When NdRhIr2B2 (021) (Cmmm, no. 65) is calculated with RPBE, the DFT-RPBE adsorption energy E_ads of N is -1.02 eV, the DFT-RPBE adsorption energy E_ads of O is -1.87 eV and the RPBE adsorption energy of N relative to that of O is 0.86 eV. We ran r²SCAN on CaHfZrPd2 (I4mm, no. 107) and found that its density ρ is 8.37 g/cm^3, its energy relative to competing phases is -5 meV per atom, its atomisation energy per atom is 5.07 eV/atom and its N(EF) is 0.53 per eV per atom. We ran r²SCAN on RaZnOSe (Cmcm, no. 63) and found that its high-frequency dielectric constant ε∞ (r2SCAN) is 5.15. When ScAlAs2 (P3m1, no. 156) is calculated with HSE06+D3, the average volume per atom is 21.3 Å³ per atom. When TiC/13 ML AlN/GaN at +0% strain with In in channel monolayer 4 is calculated with LDA (remark: planes in order from the GaN), the sheet carrier density ns is 24.8 10¹²/cm², the smallest buckling of any nitride plane is 0.55 Å, the depth of the confined electron gas is 7.44 Å and the subband spacing is 1.01 eV. We ran HSE06 on chalcopyrite BeSiN2 (I-42d) and found that its calculated Eg is 4.87 eV. We ran r²SCAN on Na3BaLaO4 (Pm) and found that its density ρ is 4.41 g/cm^3 and its atomisation energy per atom is 4.61 eV/atom. We ran PBEsol on Ca2MgH6 (I4/mmm, no. 139) and found that its density ρ is 1.92 g/cm^3.